Simulation summary

Within PBEsol on r2SCAN+rVV10 geometries, a free-standing (100) slab of polar orthorhombic (Pca21) Hf$_{0.5}$Zr$_{0.5}$O$_{2}$ with 6 cation layers (c-axis polar, Hf and Zr planes alternating, 1×2 supercell, no adsorbates, 1 Ba replacing Hf plus 1 O vacancy per 51 Å² cell, dopants in the mid-film layers) (remark: not checked against measurements; its sign can depend on which middle layer the dopants took) is found to have a Δ(ΔE$_{vac}$) on doping (higher minus lower vacuum-level face of the undoped film) of -0.78 eV.
Within r2SCAN+rVV10, a free-standing (001) slab of polar orthorhombic (Pca21) ZrO$_{2}$ with 6 cation layers (c polar, 53 Å² 1×2 cell, 2 × (OH⁻ on the P+ surface, H⁺ on the P− surface), 2 In replacing Zr in the outermost cation layer at P+, 1 oxygen vacancy per cell) (remark: not checked against measurements; includes a lasting rearrangement of the host; sensitive to the arrangement of H) is found to have a change in vacuum-level discontinuity on dopant incorporation (surface with positive polarization charge minus surface with negative polarization charge) of 0.72 eV.
Within PBEsol on r2SCAN+rVV10 geometries, a free-standing (111) slab of polar orthorhombic (Pca21) HfO$_{2}$ with 6 cation layers (c as the polar axis, (1×2) cell, adsorbates: 2 OH⁻ (positive face) and 2 H⁺ (negative face), defects per 90 Å² cell: 2 Al_Hf and 1 V_O, dopant site: outermost cation layer at the negative polar face) (remark: not checked against measurements; includes a lasting rearrangement of the host; sensitive to the arrangement of H) is found to have a change in vacuum-level discontinuity on dopant incorporation (surface with positive polarization charge minus surface with negative polarization charge) of -0.10 eV.
Within r2SCAN on r2SCAN+rVV10 geometries, a free-standing (001) film of 6 cation layers cut from monoclinic (P21/c) Hf0.5Zr0.5O2 (Hf and Zr in alternate planes, 2×1 cell, bare, doped with 2 Dy for Hf and 1 O vacancy per 53 Å² cell, dopants in the middle layers) (remark: not checked against measurements; its sign can depend on which middle layer the dopants took) is found to have a Δ(ΔE$_{vac}$) on doping (higher minus lower vacuum-level face of the undoped film) of -0.63 eV.